| compound | symmetry | case | functional | E_surf [J/m^2] |
|---|---|---|---|---|
| cubic copper palladium selenide CuPd5Se8 | F-43m, cubic | (211)-oriented surface | DFT (r2SCAN) | 0.57 |